Calculated properties

HSE06 predicts that 4H-silicon carbide in P63mc (shear strain of +3% between the [1-100] and [11-20] directions) has a calculated minimum direct band gap of 4.281 eV, a harmonic mean of the directional hole effective masses of 0.649 m₀, an elastic strain energy of 5.999 meV/atom and a shearing stress (τ) of 6.240 GPa. In the lab, unstrained SiC (4H, P63mc) shows a hole mass of 1 m_e (300 K). In the lab, unstrained SiC (cubic, F-43m) shows a smallest direct gap of 6.0 eV (300 K).
HSE06 gives U4Te3O4 in I4/mmm (under uniaxial strain of +1.5% in the [001] direction) a largest single-site spin moment (m_max) of 1.939 μB.
PBEsol+D3 gives Li2HgSiS2Se2 in Ama2 an electron effective mass of 0.17 m₀.
LDA predicts that Nb3S2 in I4/mmm has an electronic DOS in a window of about ±0.2 eV centered on the Fermi energy of 0.524 states/eV per atom.
rSCAN gives vanadium monosulfide in Pnma an electronic DOS in a window of about ±0.2 eV centered on the Fermi energy of 0.882 states/eV per atom.
PBEsol predicts that ordered BaSe0.8Te0.2 in I4/m (in the unit cell of Sr5Se4Te) has a Hill shear modulus of 25.99 GPa, an aggregate Young's modulus Y (VRH) of 69.71 GPa, a C11 of 154.4 GPa, a C12 of 45.81 GPa and a C13 of 19.74 GPa.
r²SCAN predicts that ordered PbSn3Se3.5S0.5 in Cm has a harmonic mean of the directional hole effective masses of 0.299 m₀.
r²SCAN predicts that Fr2HfF6 in P-3m1 has an electron effective mass of 0.44 m₀.
LDA predicts that FePd2Au in P4/mmm (spins parallel) has an electronic DOS in a window of about ±0.4 eV centered on the Fermi energy of 0.704 states/eV per atom, an electron spin polarization in an energy window around EF of -50.03 % and a largest single-site spin moment (m_max) of 2.889 μB.
HSE06 gives SnSi4O9 in C2 a calculated minimum direct band gap of 4.567 eV and a harmonic mean of the directional hole effective masses of 2.741 m₀.
r²SCAN predicts that Cu3CS4 in I-42m (under uniaxial strain of +1% in the [001] direction) (remark: doubtful: the average over energy may be far from the value at the Fermi level itself, and can even change the other way) has an electronic DOS in a window of about ±0.2 eV centered on the Fermi energy of 0.628 states/eV per atom.
evGW0@PBEsol predicts that NaYAg2Cl6 in R3 (external pressure of 6 GPa) has a calculated band gap of 5.16 eV.
N12 predicts that niobium diphosphide in C2/m ((001) biaxial strain, ε = +3%) has an elastic strain energy of 26.49 meV/atom and an average in-plane stress (tensile positive) of 8.894 GPa.
PET-MAD-S 1.6 (machine-learned potential) predicts that In4Hf2PbO12 in P1 has a lowest optical phonon frequency at Γ (imaginary shown as negative) of 86.81 cm-1.
r2SCAN+rVV10 predicts that calcium astatide in P-3m1 ((0001) biaxial strain, ε = +1%) has a harmonic mean of the directional hole effective masses of 0.522 m₀, an elastic strain energy of 0.639 meV/atom and an average in-plane stress (tensile positive) of 0.306 GPa.
r²SCAN predicts that Sn2Si5C in I-4 ((001) biaxial strain, ε = +2.4%) has a unit-cell parameter a of 5.615 Å, a cell length c of 10.33 Å, a calculated density of 3.975 g/cc, an avg. NN distance rNN of 2.176 Å, a d_min(Si–first shell) of 1.957 Å and a maximum first-shell bond length around silicon of 2.373 Å.